{"formula": "trigonal cesium hexachlorocerate(IV) (Cs2CeCl6)", "sg": "P-3m1", "case": "300 K", "xc": "r2SCAN+rVV10", "wavenumber below which vibrational modes carry 50% of the heat current [1/cm]": 33, "wavenumber below which vibrational modes carry 90% of the heat current [1/cm]": 243}
{"formula": "CoGeRuO6", "sg": "P-31c", "case": "at 300 K", "xc": "r2SCAN+U", "wavenumber below which vibrational modes carry 50% of the heat current [1/cm]": 75, "wavenumber below which vibrational modes carry 90% of the heat current [1/cm]": 197}